crystal  symmetry  case  functional  remark  result
Si–C bond cleavage by HF in the low-k organosilicate cluster model Si(OH)₃-CH₃ in aqueous solution  -  without additional explicit water molecules, etchant 1 mol L⁻¹, associative route  ωB97M-V/SMD//B3LYP-D4  this method missed its lab check  gas-phase electronic energy component of the Gibbs free energy of activation at 25 °C 131.4 kJ/mol; implicit solvation term in ΔG‡ (25 °C) -10.1 kJ/mol; ZPE contribution to ΔG‡ at 25 °C 3.5 kJ/mol; thermal enthalpy component of the free energy barrier at 25 °C -4.9 kJ/mol; entropic barrier −TΔS‡ at 25 °C 38.0 kJ/mol
InSb:S (F-43m, N_S = 4.5×10²⁰ cm⁻³, 3.12% of Sb sites)  -  periodically arranged neutral impurities, cell dimensions from r2SCAN+rVV10 for the undoped crystal, no spin-orbit interaction  LAK on r²SCAN geometries  the same calculation in HSE06 missed its lab check  band-filling shift of the absorption edge for as many electrons in the rigid bands of the dopant-free host 0.936 eV; optical mass m_opt of the unperturbed host bands filled to the same electron concentration 0.185 m0; rigid-band unscreened plasma energy of the pristine host at equal electron density 1.83 eV
4H-SiC  No. 186  complex formed by magnesium substituting for silicon and a carbon-on-silicon antisite, 4H polytype, charge +1, spin 3/2, on the hexagonal site of Si and the quasi-cubic site of Si, about Cs symmetry, nucleus: C with 3 Si at 1.85 to 1.86 Å and 1 Mg at 2.13 Å, 3.15 Å from the atom with the most spin, mean of 2 alike  r²SCAN on HSE06 geometries  in a test radical the isotropic part was over 25% off the all-electron value  isotropic HFCC for ¹³C 20.9 MHz; anisotropic ¹³C HFC A_aniso (A∥ = A_iso + 2A_aniso) 12.7 MHz
Ca/Nb co-substituted Pca2₁ HfO₂ (Ca on 6.25% of cation sites, Nb on 12.5% of cation sites)  -  cell and ions relaxed to zero stress, single Hf₂₆Nb₄Ca₂O₆₄ SQS cell, single-domain state, 1 along the long axis, 3 along P measured from the fluorite phase  r²SCAN+rVV10  not checked against measurements; linear only in small strains  elastic stiffness coefficient c44 (Voigt notation) 82 GPa; elastic stiffness coefficient c55 (Voigt notation) 82 GPa; elastic stiffness coefficient c66 (Voigt notation) 125 GPa
α-cristobalite SiO₂(101) with a single-silanol density of 4.9 nm⁻²  -  reaction Zn-O-H* + SiCl4 → Zn-O-SiCl3* + HCl (next cycle's ligand exchange; following O-H* + ZnMe2 → O-ZnMe* + CH4 and then O-ZnMe* + H2O → O-Zn(OH)* + CH4; the grafted Zn is bonded to one O and one OH of the surface), slab area 1.63 nm² per cell  transition-state theory on rev-vdW-DF2//r²SCAN+rVV10  r2SCAN+rVV10 missed its lab check on barriers; a higher saddle may lie on the way; other bonds change too  log10 of the reaction rate per free site (s⁻¹) from the gas phase at 1 Torr and 100 °C 1.9; log10 of the reaction rate per free site (s⁻¹) from the gas phase at 1 Torr and 200 °C 1.7; log10 of the reaction rate per free site (s⁻¹) from the gas phase at 1 Torr and 300 °C 1.6; log10 of the reaction rate per free site (s⁻¹) from the gas phase at 1 Torr and 400 °C 1.6
in-diffusion of H at Ni-terminated δ-Ni₂Si(100)  -  with b < a < c, the weakest-bound member of an adsorbed layer of H at 9.6 atoms/nm² (5 per cell), the others staying on the surface, from the most stable site in the first 2.15 Å beneath the surface to the most stable site 2.15–4.3 Å beneath it  rev-vdW-DF2  not checked against measurements; not the effective barrier, as the route passes a lower minimum that would trap the atom  saddle-point energy relative to the initial site, ZPE not included 0.60 eV
amorphous In-Zn oxide (In:Zn = 1:5)  -  O atom (bonded to 2 In and 1 Zn; to 2 In and 2 Zn without the defect; 2.77 Å from the defect) at an O vacancy holding one H (charge +1; as H on metal; the missing O was bonded to 2 In and 1 Zn; nearest metals Zn at 2.0 Å, In at 2.1 Å, In at 2.5 Å, Zn at 2.8 Å and Zn at 3.2 Å)  r²SCAN  such values missed their lab check; a learned potential made the glass  ¹⁷O NMR quadrupolar coupling parameter C_Q -2.26 MHz; EFG tensor asymmetry 0.79
hydrolytic Si–N scission mediated by aqueous H₃PO₄ in a Si(NHSiH₃)₂(NH₂)-NH₂ cluster representing silicon nitride  -  3 additional explicit water molecules, 1 M etchant, associative mechanism  r²SCAN-D4/SMD//B3LYP-D4  this method missed its lab check; the change with temperature is unreliable; another of the molecules may react from a side branch more easily; ωB97M-V's Si-N barriers are far below those from measured etch rates  log10 of the Eyring rate constant per bond (s⁻¹) at 80 °C and 1 M etchant 5.6; log10 of the Eyring rate constant per bond (s⁻¹) at 160 °C and 1 M etchant 6.8
interstitial O near the interface of SiO2 on Si(110)  -  1.2 Å into the Si from interface 2, bonded to 2 Si at charge 0, bonded to 2 Si at charge -2  TASK  one site in one model; its rebonding leaves an atom further out short of a bond; a charge may be bound only by the small cell; the same calculation in HSE06 missed its lab check  effective correlation energy U_eff at charge state -1 -2.90 eV
hydroxylated monoclinic-phase HfO₂ (001), bridging OH density 7.6 per nm²  -  ordered monolayer of the aminosilane C10H17NSi (O-H* + R-SiMe2(NMe2) → O-SiMe2R* + HNMe2, R = phenyl), coverage 2.53 molecules nm⁻², 2 per surface cell  BEEF-vdW on rev-vdW-DF2 geometries  this kind of calculation missed its lab check; such changes were mostly too negative  work function shift ΔΦ on coating (vacuum-level step, excluding band bending) -0.44 eV
a shorted capacitor of polar (Pca21) Hf0.5Zr0.5O2 (001) between Mo(110) electrodes  -  8 cation planes thick, ordered alloy, bcc Mo strained to fit the film, abrupt single-domain model, polarization counted from cubic fluorite, with 1/2 H added for each outermost cation at its top interface, polarized away from the top interface  r²SCAN+rVV10  not checked against measurements  normal component of the electric field within the film (negative if directed against the polarisation) 0.0 MV/cm
diamond (C)  -  substitutional tungsten atom, charge 0, spin 1, about Td symmetry, nucleus: C with 3 C at 1.50 Å and 1 W at 1.87 Å, 1.87 Å from the atom with the most spin, mean of 4 alike  HSE06  -  isotropic HFCC for ¹³C -14.6 MHz; anisotropic ¹³C HFC A_aniso (A∥ = A_iso + 2A_aniso) 0.06 MHz; Voronoi atomic spin population ρ 0.043 electrons; s-orbital spin population in the atom's PAW sphere -0.005 electrons; l = 1 component of the spin population in the atom's PAW sphere -0.026 electrons